[PBEsol] amorphous SiO2 with 4.1 OH per nm², band of the O-H stretch of hydrogen-bonded OH bonded to Si (the 3rd highest in wavenumber of 3 such; one mode per cell) at the reacting site before the step O-H* + (O)2Hf(NEtMe)2* → (O)3Hf(NEtMe)* + HNEtMe (earlier: Hf(NEtMe)4 binds at O-H and loses NEtMe as HNEtMe, then the grafted group loses NEtMe as HNEtMe to another O-H), 1.5 nm² cell (remark: one small patch, and a learned potential made the glass): average length of the stretching bonds = 1.001 Å